Q: What does r2SCAN+rVV10 on rescaled rev-vdW-DF2 geometries give for outward diffusion of F at the Al-terminated NiAl(100) surface (the most weakly bound atom of an adsorbed layer of 10.6 F atoms/nm² (7 per cell), with the others left on the surface, from its most stable site up to 2.15 Å deep to that on the surface) (remark: not checked against measurements; the saddle leads to a state with a displaced host atom; not the effective barrier, as the route passes a lower minimum that would trap the atom)?
A: The energy of the saddle point relative to the starting site (without zero-point energy) is 0.07 eV.

Q: What does r2SCAN + T-matrix and Boltzmann transport give for zirconium-site germanium (GeZr) in monoclinic zirconia [P21/c] (neutral defects, 1 × 10²⁰ cm⁻³, directionally averaged) (remark: this method missed its lab check; the host's anharmonic force constants fit less well than usual)?
A: The lattice thermal conductivity at 300 K (free paths limited by boundaries to 20 nm) is 4.71 W/(m K), the lattice thermal conductivity at 300 K (free paths limited by boundaries to 100 nm) is 6.74 W/(m K) and the lattice thermal conductivity at 300 K (free paths limited by boundaries to 1000 nm) is 8.74 W/(m K).

Q: What does HSE06 on r2SCAN geometries give for an O atom (bonded to 3 In and 1 Ga; 3.09 Å from the defect) at an O vacancy holding one H (charge +1; as H on metal; the missing O was bonded to 1 In and 2 Zn; nearest metals Zn at 1.9 Å, In at 1.9 Å, Zn at 1.9 Å, Ga at 3.5 Å and Ga at 3.7 Å) in amorphous mixed oxide of indium, gallium and zinc in the atomic proportions 1:2:1 (remark: such values missed their lab check; a learned potential made the glass; includes a lasting rearrangement of the glass)?
A: The quadrupole coupling C_Q of ¹⁷O is 2.50 MHz.

Task: estimate the PBEsol ΔSCF on r2SCAN+rVV10 geometries result for a surface Ti atom (bonded to 5 O, and to N of the adsorbate; 1.6 Å below the adsorbate-free surface's top heavy atom) beside intact adsorbed NH3 on hydroxylated anatase TiO2(001), with 4.7 terminal OH per nm² (coverage 0.78 per nm²) (remark: the real surface's full reconstruction is left out; its calibration, in a metal, may not carry over; at best metastable, as a reacted form is lower; less sure for a transition metal in a compound).
Answer: core-level Ti 2p3/2 binding energy (from the vacuum level of the adsorbate-free surface, calibrated to one measured line) 463.00 eV

Task: estimate the TASK on r2SCAN+rVV10 geometries result for an MFM capacitor at V = 0 (film: Pca21 Hf0.5Zr0.5O2 (001), both electrodes: Mo (110)) (8 cation planes thick, ordered alloy, bcc Mo strained to fit the film, abrupt single-domain model, polarization counted from cubic fluorite, with 1/6 O added for each outermost cation at its top interface, at the top electrode) (remark: the same calculation in r2SCAN+rVV10 missed its lab check; includes any change in the interface's bonding).
Answer: change in the electron barrier on polarization switching (pointing away from the electrode minus toward it) -0.23 eV

Task: estimate the rev-vdW-DF2//r2SCAN+rVV10 result for the reaction La* + 3 Cl* + 3 HCOOH(g) → La vacancy + La(HCOO)3(g) + 3 HCl(g) at a top La atom (originally bonded to 8 Cl) on LaCl3(10-10) (1.96 nm² cell) (remark: r2SCAN+rVV10 missed its lab check on which materials etch).
Answer: overall reaction energy per atom removed 4.12 eV

Task: estimate the r²SCAN result for the arsenic-nitrogen pair (As_Si–N_i) in silicon-I (N↑ − N↓ equivalent to 1 μB at q = +1 and 0 μB at q = 0) (remark: one charge is never the lowest (negative U); one charge would lose its carrier to a band).
Answer: mass-weighted displacement ΔQ between the charge states (+1/0) 2.23 amu^½ Å and largest displacement of an atom between the charge states (+1/0) 0.15 Å

Q: What does r²SCAN give for Zr on Al's site next to a vacancy of Al in wurtzite AlN [P63mc] (charge -2) (remark: such values missed their lab check, which had only other elements)?
A: The initial-state Al 2p binding-energy shift from the perfect crystal (mean over 2 atoms 2.7 Å from the defect's centre) is -1.02 eV, the initial-state Al 2p binding-energy shift from the perfect crystal (mean over 2 atoms 3.4 Å from the defect's centre, the lower in value of 2 sorts there) is -1.34 eV, the initial-state Al 2p binding-energy shift from the perfect crystal (one atom 3.4 Å from the defect's centre, the higher in value of 2 sorts there) is -0.60 eV, the initial-state Al 2p binding-energy shift from the perfect crystal (mean over 2 atoms 4.0 Å from the defect's centre) is -1.38 eV, the initial-state Al 2p binding-energy shift from the perfect crystal (one atom 4.1 Å from the defect's centre) is -1.33 eV and the initial-state Al 2p binding-energy shift from the perfect crystal (one atom 4.2 Å from the defect's centre) is -1.32 eV.